Task: estimate the r2SCAN ΔSCF on HSE06 geometries result for a Si atom (bonded to 1 F at 1.59 Å, 1 O at 1.62 Å and 2 Si at 2.33 to 2.36 Å; bonded to the added F; 0.8 Å into the Si from the interface) at a Si dangling bond (backed by two Si and one O) with added F (charge 0; 0.2 Å into the Si from the interface) in a stack of SiO2 on Si(001) (model 3) (remark: atoms' shifts narrowly missed their lab check; one small model of the interface; the frozen core made Si's shifts 12% too large in test molecules).
Answer: core-level Si 2p binding-energy shift (relative to the same atom without the defect) 1.02 eV